r²SCAN run on TaMn (No. 65), (100) face, 11.1-Å-thick slab (remark: doubtful) finished: work function Φ = 3.6 eV
vdW-DF2 run on L12 PdAu3 (Pm-3m), (111) surface, 9.5 Å film finished: work function Φ = 5.4 eV
revPBE run on FeCoNi (No. 107), (100) face, 4.9-Å-thick slab finished: work function Φ = 3.9 eV
PBE run on Hf3TiC2N2 (P4mm), (110) surface, 6.8 Å film finished: work function Φ = 3.0 eV
PBE run on Sc₂Ge₂S₅, N(S) (next to 6 Ge) in a sheet, 20% N doping (remark: doubtful) finished: work function Φ = 6.5 eV
PBE run on SnSi₂CGe₂ (No. 119), (100) face, 5.5-Å-thick slab finished: work function Φ = 4.8 eV
revPBE run on ZrNiSi₂ (No. 31), (010) face, 11.3-Å-thick slab finished: work function Φ = 3.1 eV
PBEsol run on TaC (tantalum monocarbide) (No. 186), (112̄0) face, 3.4-Å-thick slab (remark: doubtful) finished: work function Φ = 3.6 eV [observed: TaC (Fm-3m): work function 3.8 eV]
PBEsol run on rammelsbergite (nickel diarsenide) (No. 58), (001) face, 7.1-Å-thick slab finished: work function Φ = 4.9 eV
PBE+rVV10L run on NbSSe (P63mc), sheet, 3 layers (remark: doubtful) finished: work function Φ = 5.7 eV
PBE run on ordered Ta₀.₅Nb₀.₅C (No. 166), (112̄0) face, 4.8-Å-thick slab finished: work function Φ = 4.1 eV
r²SCAN run on ZrTiN (No. 31), (100) face, 4.8-Å-thick slab finished: work function Φ = 3.4 eV
PBEsol run on ReRu (No. 166), (101̄0) face, 6.3-Å-thick slab finished: work function Φ = 4.7 eV
RPBE run on hexagonal trisodium antimonide (No. 194), (101̄0) face, 9.2-Å-thick slab finished: work function Φ = 3.1 eV
PBEsol run on Hf₂NbTi₂C₅ (No. 44), (010) face, 8.9-Å-thick slab finished: work function Φ = 4.0 eV
PBEsol run on CoRuGeSi (No. 99), (110) face, 4.4-Å-thick slab finished: work function Φ = 4.9 eV
LDA run on LiCrRu₂ (No. 225), (110) face, 8.2-Å-thick slab (remark: doubtful) finished: work function Φ = 4.0 eV
PBE run on γ-TiCu, (100) face, 7.7-Å-thick slab finished: work function Φ = 3.5 eV
PBEsol run on BaTaS₃ (No. 194), (101̄0) face, 5.9-Å-thick slab finished: work function Φ = 2.9 eV
PBEsol run on rock-salt hafnium mononitride, (110) face, 6.4-Å-thick slab finished: work function Φ = 3.5 eV [observed: HfN (Fm-3m): work function 3.7 eV]
PBEsol run on Si₂CGe (No. 160), (112̄0) face, 5.0-Å-thick slab finished: work function Φ = 4.9 eV
r²SCAN run on NiW (No. 123), (110) face, 9.4-Å-thick slab finished: work function Φ = 4.4 eV
PBEsol run on PdNiSi₂, (010) film, film thickness ~11 Å, plane indexed on the ordered lattice, Sn replacing the outermost Si atoms finished: work function Φ = 4.5 eV
LDA run on 4Hb-tantalum(IV) selenide, sheet, 3-layer slab finished: work function Φ = 5.0 eV